## CCHC(CC)CC adsorbed on Al/Ru-terminated RuAl(110)
optB88-vdW//rev-vdW-DF2 results
remark: the same calculation in rev-vdW-DF2 missed its lab check
formation energy (against CH4(g) and H2(g)): 10.16 eV

## rutile SnO2 (P42/mnm), ruthenium atom occupying a tin lattice site, spin state with total moment 3 μB for defect charge +1 and 2 μB for defect charge 0
r²SCAN results
remark: such values missed their lab check
relaxation energy (charge +1, from the geometry of charge 0): 0.61 eV
Huang Rhys factor (charge +1, from the geometry of charge 0): 12
effective phonon energy (charge +1, along the +1/0 configuration coordinate): 38 meV
relaxation energy (charge 0, from the geometry of charge +1): 0.62 eV
Huang Rhys factor (charge 0, from the geometry of charge +1): 12
effective phonon energy (charge 0, along the +1/0 configuration coordinate): 39 meV

## gas-phase ion-pair formation e⁻ + CoCp(vtms) → Co(vtms)⁺ (rearranged) + Cp⁻ + e⁻, vtms: vinyltrimethylsilane
r2SCAN-D4//ωB97X-D3(BJ) results
remark: not checked against measurements
thermochemical threshold energy at 0 K: 8.01 eV

## the gas-phase dissociative ionization e⁻ + AuMe(PF3) → AuMe⁺ + PF3 + 2 e⁻
CCSD(T)//ωB97X-D3(BJ) results
remark: not checked against measurements
thermochemical threshold energy at 0 K: 10.90 eV

## cristobalite-like GeSe2 (I-42d), palladium interstitial
HSE results
distance from the Pd atom to its nearest neighbour, Se (charge +1): 2.51 Å
distance from the Pd atom to its nearest neighbour, Se (charge 0): 2.38 Å

## gaseous CFBrI2, name: bromofluorodiiodomethane
binary-encounter-Bethe (BEB) theory on G0W0 levels//ωB97X-D3(BJ) results
remark: not checked against measurements
total electron-impact ionization cross section at 10 eV: 0.0649 Å²
total electron-impact ionization cross section at 12 eV: 1.50 Å²
total electron-impact ionization cross section at 15 eV: 4.44 Å²
total electron-impact ionization cross section at 20 eV: 8.50 Å²
total electron-impact ionization cross section at 30 eV: 13.6 Å²
total electron-impact ionization cross section at 50 eV: 17.0 Å²

## gaseous SnH3(NH2), name: amidotrihydridotin
binary-encounter-Bethe (BEB) theory on Hartree-Fock orbitals with an ωB97M-V threshold results
remark: this method missed its lab check
peak total electron-impact ionization cross section: 7.74 Å²

## amorphous In-Zn-O with In:Zn = 1:3, O atom (bonded to 3 In and 1 Zn; 3.13 Å from the defect) at interstitial H (charge -1; as H on metal; nearest metals Zn at 1.7 Å, Zn at 1.8 Å, Zn at 2.4 Å, Zn at 3.0 Å and Zn at 3.3 Å)
HSE06 on r2SCAN geometries results
remark: such values missed their lab check; a learned potential made the glass; it may ionize in a larger cell; usually not the lowest form at this charge
quadrupole coupling C_Q of ¹⁷O: 2.26 MHz

## clean wurtzite ZnO(10-10), surface Zn atom (bonded to 3 O, and to C of the adsorbate; 0.3 Å above the adsorbate-free surface's top heavy atom) beside the adsorbed product of the step AlMe2(OiPr) → AlMe(OiPr)* + Me*, surface coverage 0.75 nm⁻²
PBEsol ΔSCF on r2SCAN+rVV10 geometries results
remark: its lab check passed, but had no case like this; the product may have lower forms
core-level Zn 2p3/2 binding-energy shift (relative to the substrate's own line): -0.04 eV

## near-interface O_i at the GaN(0001)/Al2SiO5 interface, 5.4 Å into the GaN from interface 2, the N face, (000-1), of GaN against Al2SiO5, bonded to 4 Ga at charge +2, bonded to 3 Ga at charge -2
HISS results
remark: one site in one model; includes a wider rearrangement of the stack; the defect moves or rebonds away from this site; the same calculation in HSE06 missed its lab check
effective correlation energy U (charge +1): 0.18 eV
effective correlation energy U (charge 0): 2.12 eV

## elementary step Si2Cl6* → SiCl2SiCl3* + Cl* on the Pt-precovered (17.7 per nm²) Si-terminated PtSi(011) surface, axes b < a < c, supercell area of 1.58 nm²
harmonic transition-state theory on r2SCAN+rVV10//rev-vdW-DF2 results
remark: the same calculation in rev-vdW-DF2 missed its lab check on clean surfaces' barriers; may be too fast, as any rise to the separated fragments isn't counted
log10 of the forward rate constant in s⁻¹ (200 °C): 9.9
log10 of the forward rate constant in s⁻¹ (300 °C): 10.3
log10 of the forward rate constant in s⁻¹ (400 °C): 10.5
log10 of the reaction probability per collision from the gas (300 °C): 0.0

## w-AlN, scandium–vacancy complex (Sc_Al–V_N), charge -2, spin 1/2, about C1 symmetry, nucleus: Al with 3 N at 1.95 to 1.97 Å, 2.81 Å from the atom with the most spin
HSE results
quadrupole coupling eQVzz/h of ²⁷Al: -8.37 MHz
field-gradient asymmetry η: 0.31
net spin on the atom (in its Voronoi cell): 0.125 electrons
net s spin on the atom (in its PAW sphere): 0.018 electrons
net p spin on the atom (in its PAW sphere): 0.022 electrons
net d spin on the atom (in its PAW sphere): 0.005 electrons

## hydroxylated monoclinic HfO2(-111), with 2.3 terminal OH and 2.3 bridging OH per nm², reaction O-H* + SnBr4 → O-SnBr3* + HBr (first ligand exchange), 1.31 nm² cell
HSE06-D3(BJ)//r2SCAN+rVV10 results
remark: not checked against measurements
adsorption energy before reaction (negative if bound): -1.96 eV
reaction energy (from the separated reactants to the separated products): -0.68 eV
reaction energy (from the separated reactants to the separated products, at the best site found): -0.81 eV
reaction energy (from the separated reactants to the adsorbed products, before desorption): -1.36 eV
desorption energy of the gaseous product: 0.68 eV

## amorphous Ga-Zn-O with Ga:Zn = 5:1, Ga atom (bonded to 4 O; 2.43 Å from the defect) at interstitial H (charge +1; as a hydroxyl; nearest metals Ga at 2.4 Å, Ga at 2.4 Å, Ga at 2.4 Å, Ga at 2.5 Å and Ga at 2.9 Å)
r²SCAN results
remark: not checked against measurements; a learned potential made the glass; without the cell's charged background, about 0.2 eV higher per unit of positive charge; with the core hole its sign may differ
initial-state Ga 1s binding-energy shift (relative to its element's mean in the defect-free film): 0.05 eV
initial-state Ga 1s binding-energy shift (relative to the same atom without the defect): 0.04 eV

## Sc-Al compound ScAl (Pm-3m), copper diffusion by exchange with a vacancy, Sc-site species + V_Sc pair, chemical-potential range cut off by elemental precipitation or spontaneous vacancies, stability against other compounds not imposed
optB86b-vdW on r2SCAN geometries results
remark: the same calculation in r2SCAN missed its lab check; the whole cell distorts, so it may depend on the cell's size; may not be converged with the cell's size; an upper bound; diffusion in real samples may be far faster
activation energy of diffusion with equilibrium vacancies (Sc-rich): 2.65 eV
activation energy of diffusion with equilibrium vacancies (Al-rich): 1.70 eV

## Al2O3 on Si(001), O atom (bonded to 2 Al at 1.70 to 1.71 Å with an angle of 137°; 6.1 Å from the defect's centre; 3.6 Å into the amorphous Al2O3 from the other interface) at an O vacancy (charge 0; 6.7 Å into the amorphous Al2O3 from the interface) in a stack
HSE06 ΔSCF results
remark: atoms' shifts narrowly missed their lab check; one small model of the interface; includes a wider rearrangement of the stack
core-level O 1s binding-energy shift (relative to the same atom without the defect): -0.14 eV